First-principles data

## Na6Ge2Se7 [C2/c]
r²SCAN+rVV10 results
electron density-of-states effective mass: 0.37 m_0
effective density of states in the conduction band at room temperature: 5.6e+18 cm^-3
E_CB2 − E_CB1: 0.31 eV
effective mass of holes: 2.7 m_0
density of states effective mass of holes: 4.9 m_0
300 K effective density of valence-band states NV: 2.8e+20 cm^-3